We ran r2SCAN meta-GGA on La5AuGe2 [I4/mcm] and found that its magnetisation μ0M is 0.034 T and its spin polarization at EF is 21 %.

We ran r2SCAN meta-GGA on orthorhombic Sc6RuPt5 [Cmmm] and found that its electron occupation of the 3d subshell per scandium atom is 1.8, its occupied Sc 3d band center relative to the Fermi level is -3.02 eV, its electron occupation of the 4d subshell per ruthenium atom is 7.6, its occupied Ru 4d band center relative to the Fermi level is -2.23 eV, its electron occupation of the 5d subshell per platinum atom is 9.0 and its occupied Pt 5d band center relative to the Fermi level is -3.94 eV.

When monoclinic Ni5As [C2/m] is calculated with r2SCAN meta-GGA, the Bader partial charge averaged over Ni sites is 0.03 e and the Bader partial charge averaged over As sites is -0.17 e.

We ran r2SCAN meta-GGA on orthorhombic ScMoB3 [Cmcm] and found that its real relative permittivity (n² − k²) at 633 nm is 0.82 and its imaginary part of the dielectric function at 633 nm is 21.

When monoclinic K2MnBr4Cl2 [C2/m] is calculated with r2SCAN+U+rVV10, the electron occupation of the 3p subshell per potassium atom is 6.0, the occupied K 3p band center relative to the valence band maximum is -12.15 eV, the electron occupation of the 3d subshell per manganese atom is 5.1, the occupied Mn 3d band center relative to the valence band maximum is -4.14 eV, the electron occupation of the 4p subshell per bromine atom is 5.4 and the occupied Br 4p band center relative to the valence band maximum is -1.65 eV.

We ran r2SCAN+rVV10 on monoclinic C3H9AlCl2OSi [P2_1/c] and found that its electron occupation of the 2p subshell per carbon atom is 3.7, its occupied C 2p band center relative to the valence band maximum is -2.37 eV, its electron occupation of the 2p subshell per oxygen atom is 5.2, its occupied O 2p band center relative to the valence band maximum is -3.93 eV, its electron occupation of the 3p subshell per chlorine atom is 5.5 and its occupied Cl 3p band center relative to the valence band maximum is -1.29 eV.

When tetragonal ScTiP [P4/nmm] is calculated with r2SCAN meta-GGA, the stiffness coefficient c11 is 199 GPa, the stiffness coefficient c12 is 102 GPa, the stiffness coefficient c13 is 73.4 GPa, the stiffness coefficient c33 is 243 GPa, the stiffness coefficient c44 is 86.8 GPa and the stiffness coefficient c66 is 109 GPa.

When monoclinic Ag2PdCr2S6 [C2/m] is calculated with r2SCAN meta-GGA, the hole effective mass along b is 1.5 m₀, the effective mass of holes at 5° to the a-axis is 2.3 m₀ and the mh* (5° from c*) is 3.4 m₀.

We ran r2SCAN meta-GGA on orthorhombic BaSrPd10 [Pmmm] and found that its mean Ba Bader volume is 23.4 Å³, its mean Sr Bader volume is 17.9 Å³ and its mean Pd Bader volume is 18.6 Å³.

When La4COS2 [P2/m] is calculated with r2SCAN meta-GGA, the unscreened free-carrier plasma energy ħω_p is 3.63 eV, the minimum principal-axis bare plasma energy ħω_p,min is 3.47 eV, the lowest plasmon excitation energy is 11.86 eV, the αs (opaque sample) is 60 %, the visible transmittance T_vis at a film thickness of 10 nm is 70 % and the hyperbolic bandwidth is 0.00 eV.

When orthorhombic Au4Ga3Sn [Pmm2] is calculated with r2SCAN meta-GGA, the free-carrier plasma frequency is 6.53 eV, the √⟨v_F²⟩ is 10.4 ×10⁵ m/s, the λ × ρ0 is 12.5 ×10⁻¹⁶ Ω m², the minimum unscreened plasma frequency is 5.15 eV, the highest plasma frequency ωp in any direction is 7.29 eV and the ρλ product along the best axis is 10.4 ×10⁻¹⁶ Ω m².

When orthorhombic YBi3V4O16 [C222] is calculated with r2SCAN meta-GGA, the electron density-of-states effective mass is 8.3 m₀, the effective density of states at the conduction band edge at 300 K is 6e+20 cm⁻³, the energy difference between the first and second conduction bands is 0.06 eV, the hole mass is 1.7 m₀, the density of states effective mass of holes is 3.5 m₀ and the effective density of states in the valence band at 300 K is 1.6e+20 cm⁻³.